First-principles data

Compound	Symmetry	Functional	Result
La$_2$IrTe (lanthanum iridium telluride)	R3m, rhombohedral	r2SCAN+rVV10	imaginary part of the dielectric constant due to interband transitions at 0.5 eV 7.5; imaginary part of the dielectric constant due to interband transitions at 0.75 eV 19; imaginary part of the dielectric constant due to interband transitions at 1 eV 7.8; imaginary part of the dielectric constant due to interband transitions at 1.25 eV 5.6; imaginary part of the dielectric constant due to interband transitions at 1.5 eV 3.8; imaginary part of the dielectric constant due to interband transitions at 2 eV 11
CaNiGa$_3$Ge (calcium nickel gallium germanide)	I4mm, tetragonal	r2SCAN	Ca-3d N(E$_F$) per eV per Ca atom 0.23; Ni-3d N(E$_F$) per eV per Ni atom 0.37; Ga-4s N(E$_F$) per eV per Ga atom 0.059; Ga-4p N(E$_F$) per eV per Ga atom 0.23; Ge-4s N(E$_F$) per eV per Ge atom 0.049; Ge-4p N(E$_F$) per eV per Ge atom 0.23
Sr$_2$Pd$_2$Ga intermetallic	C2/c, monoclinic	r2SCAN	perceptual lightness L* 81; colour parameter a* -2; b* 10; CIELAB chroma 10
BiAl2Te4	I4/m	r2SCAN+rVV10	separation of the two highest valence bands in the VBM spin channel 0.08 eV